First-principles data

When a 2D form of F2ORe is calculated with DFT-PBEsol, the work function is 6.94 eV.
When the (0001) face of Mn3N2 (manganese(II) nitride) (R-3c, no. 167) (6.8 Å thick layer) is calculated with DFT (r2SCAN), the work function is 4.97 eV.
We ran hybrid DFT (HSE06) on the (110) surface of Pd3ZnIn2 (P4/mmm) (11.2 Å film) and found that its work function is 4.54 eV.
When a thin (010)-oriented layer of BiPd4Pt (ca. 8 Å thick, in the ordered crystal's own setting) is calculated with DFT (r2SCAN), the work function is 4.74 eV.
When the (11-20) surface of Zr4C2SbS (P-6m2) (5.1 Å film) is calculated with hybrid DFT (HSE06), the work function is 3.54 eV.
When the GeTh2 (101) surface (I4/mcm, no. 140) (11.6 Å thick layer) is calculated with r2SCAN+rVV10, the work function is 3.03 eV.
When the PtSbSr (11-20) surface (P-6m2, no. 187) (9.0 Å thick layer) is calculated with MS-B86bl, the work function is 3.63 eV.
We ran hybrid DFT (HSE06) on the Pd2SbSr (100) surface (Pnma, no. 62) (11.6 Å thick layer) and found that its work function is 4.15 eV.